- monoclinic In4NP2As (Cm), (010) surface, 4.0-Å-thick slab: DFT-PBEsol ionization energy 5.48 eV